1. (001) InNbO4 surface [P2/c, No. 13], thickness t = 5.2 Å: PW91 (remark: doubtful: it includes the strain energy of another functional's geometry) surface formation energy 1.11 J m⁻²
2. (010) BaS2 surface [C2/c, No. 15], thickness t = 4.8 Å: PBE+D4 (remark: doubtful: it includes the strain energy of another functional's geometry) surface formation energy 0.53 J m⁻²
3. (110) C11b FeAl2 surface, thickness t = 6.3 Å: DFT (PBEsol) (remark: doubtful) surface formation energy 2.11 J m⁻²
4. InGaZnO4 [R3m], (11-20) surface, 6.6 Å film: DFT (PBEsol) surface formation energy 1.09 J m⁻²
5. (100) antiferrodistortive SrTiO3 surface, thickness t = 11.0 Å: rev-vdW-DF2 (remark: doubtful: it includes the strain energy of another functional's geometry) surface formation energy 1.29 J m⁻²
6. (110) HfSiO4 surface [I41/amd, No. 141], thickness t = 4.7 Å: DFT-LDA (remark: doubtful: it includes the strain energy of another functional's geometry) surface formation energy 1.74 J m⁻²
7. (010) Al2Se3 surface [Cc, No. 9], thickness t = 6.7 Å: PBEsol+D3 (remark: doubtful: it includes the strain energy of another functional's geometry) surface formation energy 0.18 J m⁻²
8. (010) MgCdZn2S4 surface [Cm, No. 8], thickness t = 3.9 Å: DFT-LDA (remark: doubtful: it includes the strain energy of another functional's geometry) surface formation energy 0.57 J m⁻²
9. GaAlSb2 [R3m], (11-20) surface, 8.8 Å film: PET-OMat-S (machine-learned potential) surface formation energy 0.50 J m⁻²
10. (010) NiCu2 surface [Immm, No. 71], thickness t = 14.1 Å: EAM (force field) surface formation energy 2.45 J m⁻²
11. Au3Bi [Pmmn], (100) surface, 4.6 Å film: DFT (PBE) (remark: doubtful: it includes the strain energy of another functional's geometry) surface formation energy 0.60 J m⁻²
12. (010) MgCd3S4 surface [P21/m, No. 11], thickness t = 7.6 Å: PBEsol+D3 (remark: doubtful: it includes the strain energy of another functional's geometry) surface formation energy 1.06 J m⁻²
13. PbSnSSe [R3m], (11-20) surface, 6.4 Å film: DFT (PBE) surface formation energy 0.35 J m⁻²
14. (110) zinc blende HgSe surface, thickness t = 8.9 Å: PBE+D3(BJ) (remark: doubtful: it includes the strain energy of another functional's geometry) surface formation energy 0.29 J m⁻²
15. CdZnS2 [P3m1], (11-20) surface, 7.9 Å film: PET-OMat-S+D3(BJ) (machine-learned potential) surface formation energy 0.49 J m⁻²
16. (001) cotunnite-type BaCl2 surface, thickness t = 9.4 Å: r2SCAN meta-GGA surface formation energy 0.30 J m⁻²